DFT results

1. gas-phase ion-pair formation e⁻ + MoO2Et → Mo(O)Et⁺ (rearranged) + O⁻ + e⁻: PBE0-D3(BJ)//ωB97X-D3(BJ) (remark: not checked against measurements; a ground state's spin is unsure) thermochemical reaction threshold ΔE(0 K) 12.54 eV
2. the gas-phase dissociative electron attachment e⁻ + CHFBr2 → CHBr2⁻ + F: B2GP-PLYP-D3(BJ)//ωB97X-D3(BJ) (remark: not checked against measurements) thermochemical reaction threshold ΔE(0 K) 2.89 eV
3. gas-phase dissociative electron attachment e⁻ + In(MeCp) → In + MeCp⁻: CCSD(T)//ωB97X-D3(BJ) (remark: not checked against measurements) thermochemical reaction threshold ΔE(0 K) 1.49 eV
4. gas-phase dissociative ionization e⁻ + Ga(allyl)Me → GaMe⁺ + allyl + 2 e⁻: r2SCAN-D4//ωB97X-D3(BJ) (remark: not checked against measurements) thermochemical reaction threshold ΔE(0 K) 8.52 eV